Simulation summary

## Zr3Si3N8 in R3
BLYP results
hole mass (harmonic mean over directions): 1.883 m_e

## cubic Ru in Fm-3m
AM05 results
density of states within about 0.2 eV of the Fermi level: 1.010 states/eV per atom
mean Fermi velocity: 7.135 10⁵ m/s

## trigonal gallium aluminum nitride GaAlN2 in P3m1
mBJ results
theoretical band gap: 3.98 eV

## monoclinic indium gallium aluminum oxide InGa2AlO6 in Cm, +1.6% biaxial strain parallel to (001), zero out-of-plane strain
GGA-PBE results
electron effective mass: 0.22 electron masses